First-principles data

r2SCAN+rVV10 gives BiMnO2Cl (Cm) a volume of 18 Å^3/atom.